DFT results

The (12-31) surface of HgInPb3Bi in P-6 was studied in DFT-LDA, where its E_surf equals 0.5 J m-2.
Within r²SCAN+D3, LiBe5NOF12 in C2 is found to have a formation energy per atom of -3.0 eV per atom.
SiOS in C2221 was studied in vdW-DF-cx, where its ρ equals 2.44 g/cm³ and its energy relative to the most stable decomposition products equals 124 meV/atom.
CsGaSe2-mC64 in C2/c (temperature: 300) was studied in r²SCAN+rVV10, where its r2SCAN Boltzmann-transport lattice thermal conductivity κl along the best-conducting direction at room temperature equals 1.08 W m⁻¹ K⁻¹, its directionally averaged lattice thermal conductivity κl at room temperature for a monoisotopic composition (Peierls–Boltzmann equation, r2SCAN) equals 0.87 W m⁻¹ K⁻¹, its r2SCAN BTE 4ph share of heat-carrying phonon scattering at room temperature equals 11.1 %, its MFP below which phonons contribute 50% of κ_lat at room temperature (r²SCAN, BTE) equals 20.7 nm, its κ_lat along the a axis at room temperature from the phonon Boltzmann equation in r2SCAN equals 1.08 W m⁻¹ K⁻¹ and its κL along b at room temperature (r2SCAN, phonon BTE) equals 1.08 W m⁻¹ K⁻¹.
ScGaAs2 in Pmc21 was studied in r2SCAN meta-GGA, where its magnetization M equals 0.0 Bohr magnetons per atom.
Within r2SCAN meta-GGA, Rb2MoO4 in Fd-3m is found to have a shear modulus of 19 GPa and a Young's modulus E of 50 GPa.
Within Boltzmann equation in r²SCAN+rVV10, CrSiS3 in P-31m (remark: without scattering by spins) is found to have a ratio of κL in the most conductive direction to that in the least conductive at room temperature (Boltzmann transport, r²SCAN) of 20.49, a lowest principal lattice thermal conductivity at room temperature from the phonon Boltzmann equation with r2SCAN force constants of 2.31 W m⁻¹ K⁻¹ and an isotropically averaged lattice contribution to the thermal conductivity at room temperature (vdW-corrected r2SCAN) of 32.3 W m⁻¹ K⁻¹.
Within r2SCAN meta-GGA, the (110) surface of Ga6O3N4 in Imm2 is found to have an E_surf of 1.5 J m-2.
Within DFT (PBEsol), Pr2ZnSn4 in Pnma is found to have a PBEsol energy gap between non-f states at the valency found in the Hubbard-I limit of 0.0 eV.
Within r2SCAN meta-GGA, MoO3 in P21 is found to have a B0 of 33 GPa.
NaZnSb in P4/nmm was studied in r2SCAN meta-GGA, where its ρ equals 4.80 g/cm³, its energy relative to the most stable decomposition products equals 9 meV/atom, its atomisation energy per atom equals 2.11 eV per atom and its DOS at the Fermi level equals 0.08 per eV per atom.
Within r2SCAN meta-GGA, Li3Zn5Al3 in P3m1 is found to have a magnetization M of 0.0 Bohr magnetons per atom.